DFT results

According to r²SCAN, Sc2TiFeO6 (space group Amm2, #38) has a theoretical density of 2.915 g/cm^3, a mean nearest-neighbour (NN) spacing of 1.875 Å, a lattice parameter a of 6.188 Å, a lattice parameter b of 5.867 Å, a c-axis lattice parameter of 9.089 Å and an average distance from the Sc site to its 3 nearest neighbors of 2.018 Å. According to GGA-PBEsol, Hf2ZrSnO8 (space group P-4m2, #115) has a theoretical density of 8.687 g/cm^3, a mean nearest-neighbour (NN) spacing of 2.051 Å, a lattice parameter a of 3.565 Å, a c-axis lattice parameter of 10.45 Å and an average distance from the Sn site to its 4 nearest neighbors of 2.059 Å. According to GGA-PBEsol, Nb6PtAl (space group P-4m2, #115) has a theoretical density of 9.573 g/cm^3, a mean nearest-neighbour (NN) spacing of 2.623 Å, a lattice parameter a of 5.125 Å, a c-axis lattice parameter of 10.30 Å and an average distance from the Nb site to its 14 nearest neighbors of 2.983 Å. According to GGA-PBEsol, Li2SiWO6 (space group P4/m, #83) has a theoretical density of 5.651 g/cm^3, a mean nearest-neighbour (NN) spacing of 1.908 Å, a lattice parameter a of 5.019 Å, a c-axis lattice parameter of 3.753 Å and an average distance from the Si site to its 6 nearest neighbors of 1.805 Å. At the GGA-PBE level, HfLu (space group P-6m2, #187) shows a theoretical density of 11.64 g/cm^3, a mean nearest-neighbour (NN) spacing of 3.250 Å, a lattice parameter a of 3.334 Å, a c-axis lattice parameter of 5.238 Å and an average distance from the Lu site to its 12 nearest neighbors of 3.292 Å. According to GGA-PBEsol, ZrLiPb2 (space group P4/nmm) has a theoretical density of 9.669 g/cm^3, a mean nearest-neighbour (NN) spacing of 2.911 Å, a lattice parameter a of 4.261 Å, a c-axis lattice parameter of 9.695 Å and an average distance from the Li site to its 12 nearest neighbors of 3.019 Å. At the GGA-PBE level, NiHfO3 (space group R-3) shows a theoretical density of 8.273 g/cm^3, a mean nearest-neighbour (NN) spacing of 2.047 Å, a lattice parameter a of 5.331 Å, a c-axis lattice parameter of 13.96 Å and an average distance from the Hf site to its 6 nearest neighbors of 2.104 Å. At the GGA-PBEsol level, MgCd2HgS4 (space group P1, #1) (P1 configuration, 56% heteroatomic pairs) shows a theoretical density of 4.919 g/cm^3, a mean nearest-neighbour (NN) spacing of 2.489 Å, a lattice parameter a of 7.842 Å, a lattice parameter b of 8.222 Å and a c-axis lattice parameter of 9.754 Å. At the GGA-PBEsol level, PbB2SnO6 (space group R-3) shows a theoretical density of 6.093 g/cm^3, a mean nearest-neighbour (NN) spacing of 1.567 Å, a lattice parameter a of 4.979 Å, a c-axis lattice parameter of 16.89 Å and an average distance from the Sn site to its 6 nearest neighbors of 2.063 Å. At the GGA-PBEsol level, GaScO3 (space group R-3, #148) shows a theoretical density of 5.076 g/cm^3, a mean nearest-neighbour (NN) spacing of 1.969 Å, a lattice parameter a of 5.165 Å, a c-axis lattice parameter of 13.82 Å and an average distance from the Sc site to its 6 nearest neighbors of 2.117 Å. At the GGA-PBEsol level, La2CdTiO6 (space group Fm-3m, #225) shows a theoretical density of 6.750 g/cm^3, a mean nearest-neighbour (NN) spacing of 2.116 Å, a lattice parameter a of 8.070 Å and an average distance from the Cd site to its 6 nearest neighbors of 2.132 Å. As measured, Se (hexagonal-rhombohedral, gray, P3121) at ambient pressure has a density of 4.8 g/cm³. At the r²SCAN level, gray selenium (at 1 GPa) shows a theoretical density of 4.886 g/cm^3, a mean nearest-neighbour (NN) spacing of 2.385 Å and a shortest interatomic distance involving Se of 2.385 Å. According to GGA-PBE, RuNi3Si4 (space group Pm, #6) has a theoretical density of 6.415 g/cm^3, a mean nearest-neighbour (NN) spacing of 2.325 Å, a lattice parameter a of 5.446 Å, a lattice parameter b of 3.068 Å, a c-axis lattice parameter of 6.034 Å and a cell angle beta (conventional cell) of 90.14 deg. According to GGA-PBEsol, Ga4NPAs2 (space group R3m, #160) has a theoretical density of 5.150 g/cm^3, a mean nearest-neighbour (NN) spacing of 2.239 Å, a lattice parameter a of 3.775 Å, a c-axis lattice parameter of 37.14 Å and a mean first-shell distance at the Ga site of 2.316 Å. At the PBE+D3(BJ) level, NaBiO2 (space group P4mm) shows a theoretical density of 7.208 g/cm^3, a mean nearest-neighbour (NN) spacing of 2.248 Å, a lattice parameter a of 4.121 Å, a c-axis lattice parameter of 3.580 Å and an average distance from the Na site to its 4 nearest neighbors of 2.283 Å. At the GGA-PBEsol level, Y2MnNiO6 (space group P-6m2) shows a theoretical density of 5.363 g/cm^3, a mean nearest-neighbour (NN) spacing of 1.947 Å, a lattice parameter a of 3.515 Å, a c-axis lattice parameter of 11.21 Å and an average distance from the Ni site to its 5 nearest neighbors of 1.946 Å. According to r2SCAN+D3(BJ), AuBiF4 (space group Cmmm) has a theoretical density of 7.153 g/cm^3, a mean nearest-neighbour (NN) spacing of 2.284 Å, a lattice parameter b of 8.079 Å and an average distance from the Bi site to its 6 nearest neighbors of 2.290 Å. According to GGA-PBE, Sr3Zr2O7 (space group I4/mmm, #139) has a theoretical density of 5.049 g/cm^3, a mean nearest-neighbour (NN) spacing of 2.214 Å, a lattice parameter a of 4.168 Å, a c-axis lattice parameter of 21.10 Å and an average distance from the Zr site to its 6 nearest neighbors of 2.090 Å. According to GGA-PBE, LuYTa2O8 (space group P2) has a theoretical density of 8.367 g/cm^3, a mean nearest-neighbour (NN) spacing of 1.986 Å, a lattice parameter a of 5.100 Å, a lattice parameter b of 5.579 Å, a c-axis lattice parameter of 5.283 Å and a cell angle beta (conventional cell) of 95.66 deg. As measured, CoSb3 (Im-3) has a density of 7.64 g/cm³ (skutterudite, 298 K, X-ray density) and a = 9.035 Å (skutterudite, 298 K). At the GGA-PBE level, cobalt triantimonide (CoSb3) (space group Im-3, #204) shows a theoretical density of 7.451 g/cm^3, a mean nearest-neighbour (NN) spacing of 2.539 Å, a lattice parameter a of 9.111 Å and an average distance from the Sb site to its 4 nearest neighbors of 2.755 Å. According to GGA-PBE, TaSi5C3Ge3 (space group P3m1, #156) has a theoretical density of 4.940 g/cm^3, a mean nearest-neighbour (NN) spacing of 2.075 Å, a lattice parameter a of 3.488 Å, a c-axis lattice parameter of 18.35 Å and an average distance from the Ta site to its 3 nearest neighbors of 2.123 Å. According to GGA-PBEsol, VMnO4 (space group Cmmm, #65) has a theoretical density of 5.028 g/cm^3, a mean nearest-neighbour (NN) spacing of 1.884 Å, a lattice parameter a of 6.290 Å, a lattice parameter b of 6.356 Å, a c-axis lattice parameter of 2.806 Å and an average distance from the V site to its 6 nearest neighbors of 1.893 Å. At the GGA-PBE level, HfTa2Nb2N5 (space group R3m) shows a theoretical density of 12.04 g/cm^3, a mean nearest-neighbour (NN) spacing of 2.211 Å, a lattice parameter a of 3.148 Å, a c-axis lattice parameter of 38.38 Å and an average distance from the Hf site to its 6 nearest neighbors of 2.240 Å. According to GGA-PBEsol, W4Cr3 (space group C2/m, #12) has a theoretical density of 15.15 g/cm^3, a mean nearest-neighbour (NN) spacing of 2.584 Å, a lattice parameter a of 9.029 Å, a lattice parameter b of 4.317 Å, a c-axis lattice parameter of 5.036 Å and a cell angle beta (conventional cell) of 95.32 deg.